Compound	Symmetry	Theory	Average distance between each Cd atom and its closest neighbour [Å]
ordered Cd$_{0.5}$Hg$_{0.5}$VO$_3$	#1	rev-vdW-DF2	2.273